gaseous Co(C5H5)2, from the crystal with space group P21/c, 2 formula units per primitive cell, hypothetical packing copied from the Fe analogue / r²SCAN on an unrelaxed geometry taken from a crystal / energy of the S = 3/2 state relative to the S = 1/2 state 149 kJ/mol / energy of the S = 5/2 state relative to the S = 1/2 state 627 kJ/mol